Computed values

Formula	Symmetry	System	Functional	Remark	Result
Sc2SbBi	P6_3/mmc	P at the Sb position, 25% P	HSE03	-	electronic density of states near the Fermi level (within about 0.4 eV) 0.196 states/eV per atom
Ti5Ge3	P-31m	Sn at the Ge position, 1 in 18	HISS	-	electronic density of states near the Fermi level (within about 0.4 eV) 0.395 states/eV per atom
Ta5Ni4P4	P-1	neutral P vacancy, 26-atom cell	DFT-r2SCAN	-	electronic density of states near the Fermi level (within about 0.4 eV) 0.493 states/eV per atom
TiCoPtAl	I-4m2	-	r²SCAN+SOC	doubtful: the average over energy may be far from the value at the Fermi level itself, and can even change the other way	electronic density of states near the Fermi level (within about 0.4 eV) 0.515 states/eV per atom
Hf2Al2Si2C5	R3m	neutral Si-on-Al antisite (3-fold site), 44-atom cell	DFT-PBEsol	-	electronic density of states near the Fermi level (within about 0.4 eV) 0.189 states/eV per atom
CaPt2Au4	I4/mmm	-	r²SCAN-L	-	electronic density of states near the Fermi level (within about 0.4 eV) 0.419 states/eV per atom
Pt6Ni5Si	C2/m	-	DFT-r2SCAN	doubtful: the run may have ended in a false, metastable or unconverged electronic or spin state	electronic density of states near the Fermi level (within about 0.4 eV) 0.920 states/eV per atom; electron spin polarization in an energy window around EF -59.38 %; highest spin moment of any atom 0.930 Bohr magnetons
Ag4ZnCdAl2Te8	C2	-	optB88-vdW	-	electronic density of states near the Fermi level (within about 0.4 eV) 0.519 states/eV per atom
D022 niobium trialuminide	-	Ge at the Al position (site 2 of 2), 1 in 27	DFT-r2SCAN	-	electronic density of states near the Fermi level (within about 0.4 eV) 0.154 states/eV per atom
Hf2ZrNbN4	P-6m2	Pb at the Zr position, 1 in 4	HSEsol	-	electronic density of states near the Fermi level (within about 0.4 eV) 0.248 states/eV per atom
infinite-layer CaCuO2	-	-	optPBE-vdW	-	electronic density of states near the Fermi level (within about 0.4 eV) 0.181 states/eV per atom
YNi4As2	P42/mnm	-	r²SCAN+rVV10	-	electronic density of states near the Fermi level (within about 0.4 eV) 0.733 states/eV per atom
LaZnAl2Si	I4mm	-	TPSS	-	electronic density of states near the Fermi level (within about 0.4 eV) 0.447 states/eV per atom
ScHfPt4In2	P-6m2	neutral Sc vacancy, 32-atom cell	DFT-PBEsol	-	electronic density of states near the Fermi level (within about 0.4 eV) 0.515 states/eV per atom
Fe3Ge	Pm-3m	Ni at the Fe position, 1 in 24	r²SCAN+rVV10	-	electronic density of states near the Fermi level (within about 0.4 eV) 0.484 states/eV per atom; electron spin polarization in an energy window around EF -10.39 %; total spin moment ms of the cell 60.51 Bohr magnetons; highest spin moment of any atom 2.767 Bohr magnetons
Y4AsTe3	Cmmm	neutral N at an interstitial site, 32-atom cell	r²SCAN+D3(BJ)-ATM+SOC	-	electronic density of states near the Fermi level (within about 0.4 eV) 0.374 states/eV per atom